Calculated properties

Al7GaN8 (Cm), nickel interstitial defect (Ni_{i}), atomically ordered alloy by r2SCAN => shortest Ni–N bond length, q = +1 1.90 angstrom, shortest Ni–N bond length, q = 0 1.90 angstrom, shortest Ni–N bond length, q = -1 1.85 angstrom, shortest Ni–N bond length, q = -2 1.85 angstrom